Calculated properties

According to RPA@r2SCAN, lithium strontium orthosilicate (#121) has a heat of formation of -2.94 eV per atom.